| crystal | space group | functional | calculated bandgap [eV] |
|---|---|---|---|
| PtTeClF | P-1 | HISS | 2.6 |